Computed values

Formula & Case & Functional & Remark & Result \\
\hline
4H-SiC & complex formed by hydrogen in an interstitial position and a beryllium substitutional on silicon, 4H polytype, charge 0, spin 1/2, on the quasi-cubic site of Si, about C1 symmetry, nucleus: C with 4 Si at 1.89 to 1.92 Å, 3.03 Å from the atom with the most spin & r2SCAN on HSE06 geometries & in a test radical the isotropic part was over 25% off the all-electron value & ¹³C Fermi contact term a 10.9 MHz; dipolar part of the ¹³C hyperfine interaction, (A∥ − A$_{iso}$)/2 7.21 MHz \\
diamond (C) & complex formed by the vacancy and silicon at a substitutional site, charge -1, spin 1/2, about C2h symmetry, nucleus: C with 4 C at 1.54 to 1.56 Å, 1.54 Å from the atom with the most spin, mean of 4 alike & hybrid DFT (HSE06) & - & ¹³C Fermi contact term a -6.11 MHz; dipolar part of the ¹³C hyperfine interaction, (A∥ − A$_{iso}$)/2 0.56 MHz; spin density integrated over the atom's Voronoi cell -0.001 electrons; s contribution to the site's PAW-sphere spin magnetisation -0.001 electrons; N$_p$↑ − N$_p$↓ in the atom's PAW sphere -0.002 electrons \\